[r2SCAN meta-GGA] tetragonal titanium aluminide (TiAl) [P4/mmm, tetragonal], B interstitial defect, B at its preferred site, with 2 Al and 4 Ti in its coordination shell (remark: run without spin, though r2SCAN would give the crystal moments): shortest B-Al distance = 2.08 Å, shortest B-Ti distance = 2.11 Å, distance of B from the nearest ideal Ti site = 1.99 Å
[r2SCAN meta-GGA] cubic OsAl [Pm3̄m, cubic], B interstitial defect, B at its preferred site, with 2 Al and 4 Os in its coordination shell: shortest B-Al distance = 1.96 Å, shortest B-Os distance = 2.07 Å, distance of B from the nearest ideal Al site = 1.50 Å